First-principles data

| compound | symmetry | method | mean atomic volume [Å³/atom] |
|---|---|---|---|
| La4Hf2TiO12 | R-3 | r²SCAN | 13.1 |